Q: What does r²SCAN give for TaIr3Al2 [P4/mmm]?
A: The phonon-induced electrical resistivity parallel to the basal plane at 300 K is 5.767 micro-ohm cm, the ρph(300 K) along c is 5.701 micro-ohm cm and the mean free path le of conduction electrons at 300 K is 32.17 nm.

Q: What does r²SCAN give for AlRh₂Ta [No. 139]?
A: The phonon-induced electrical resistivity parallel to the basal plane at 300 K is 60.85 micro-ohm cm, the ρph(300 K) along c is 19.76 micro-ohm cm, the EPC constant λ is 0.383 and the mean free path le of conduction electrons at 300 K is 6.909 nm.

Task: estimate the r²SCAN result for Co₂Si₂Ge [No. 164] (cell parameters taken from Co₂Ga₂Ge).
Answer: phonon-induced electrical resistivity parallel to the basal plane at 300 K 40.55 micro-ohm cm, ρph(300 K) along c 113.5 micro-ohm cm, EPC constant λ 0.437 and mean free path le of conduction electrons at 300 K 5.262 nm

Q: What does r²SCAN give for Hf2Ti3Rh [R-3m] (remark: doubtful)?
A: The phonon-induced electrical resistivity parallel to the basal plane at 300 K is 116.9 micro-ohm cm, the ρph(300 K) along c is 87.05 micro-ohm cm, the EPC constant λ is 0.720 and the mean free path le of conduction electrons at 300 K is 1.429 nm.

Q: What does r²SCAN give for AlAgPd₂ [No. 123]?
A: The phonon-induced electrical resistivity parallel to the basal plane at 300 K is 5.181 micro-ohm cm, the ρph(300 K) along c is 3.655 micro-ohm cm, the EPC constant λ is 0.185 and the mean free path le of conduction electrons at 300 K is 26.11 nm.

Task: estimate the r²SCAN result for CaZnAgSi2 [I-4m2].
Answer: phonon-induced electrical resistivity parallel to the basal plane at 300 K 9.649 micro-ohm cm, ρph(300 K) along c 10.38 micro-ohm cm, EPC constant λ 0.216 and mean free path le of conduction electrons at 300 K 21.29 nm

Q: What does r²SCAN give for Ni₆GeSi₂ [No. 174]?
A: The phonon-induced electrical resistivity parallel to the basal plane at 300 K is 19.46 micro-ohm cm, the ρph(300 K) along c is 12.84 micro-ohm cm, the EPC constant λ is 0.233 and the mean free path le of conduction electrons at 300 K is 10.15 nm.

Q: What does r²SCAN give for TaIr2Cu [P4/mmm] (on the lattice of TaCo2Cu)?
A: The phonon-induced electrical resistivity parallel to the basal plane at 300 K is 5.373 micro-ohm cm, the ρph(300 K) along c is 7.265 micro-ohm cm, the EPC constant λ is 0.116 and the mean free path le of conduction electrons at 300 K is 45.93 nm.